First-principles data

Calculations on La4Mg3Al (R-3m) with r2SCAN meta-GGA yield a 450 nm reflectance of 59 %, a 550 nm reflectance of 60 %, a 633 nm reflectance of 60 % and a 650 nm reflectance of 60 %.
With r2SCAN meta-GGA, we obtain for intermetallic TaCu4Zn5 (P4/mmm, tetragonal) a 450 nm reflectance of 48 %, a 550 nm reflectance of 52 %, a 633 nm reflectance of 67 % and a 650 nm reflectance of 71 %.
Calculations on rhodium copper boride (Rh2CuB) (Cmcm, orthorhombic) with r2SCAN meta-GGA yield a 450 nm reflectance of 55 %, a 550 nm reflectance of 57 %, a 633 nm reflectance of 54 % and a 650 nm reflectance of 53 %.
Calculations on intermetallic Ca2ZnIn3 (Cm, monoclinic) with r2SCAN meta-GGA yield a 450 nm reflectance of 61 %, a 550 nm reflectance of 61 %, a 633 nm reflectance of 60 % and a 650 nm reflectance of 59 %.
Calculations on intermetallic Cu9GaAl2 (P4/mmm, tetragonal) with r2SCAN meta-GGA yield a 450 nm reflectance of 52 %, a 550 nm reflectance of 49 %, a 633 nm reflectance of 74 % and a 650 nm reflectance of 80 %.
Calculations on hafnium tantalum boride (HfTa4B6) (Cmmm, orthorhombic) with r2SCAN meta-GGA yield a 450 nm reflectance of 46 %, a 550 nm reflectance of 51 %, a 633 nm reflectance of 54 % and a 650 nm reflectance of 54 %.
Calculations on manganese cobalt platinum nitride (MnCo2PtN) (P4/mmm, tetragonal) with r2SCAN meta-GGA yield a 450 nm reflectance of 48 %, a 550 nm reflectance of 54 %, a 633 nm reflectance of 51 % and a 650 nm reflectance of 51 %.
With r2SCAN meta-GGA, we obtain for intermetallic Ca2Mg2Cu (Ibam, orthorhombic) a 450 nm reflectance of 73 %, a 550 nm reflectance of 78 %, a 633 nm reflectance of 81 % and a 650 nm reflectance of 81 %.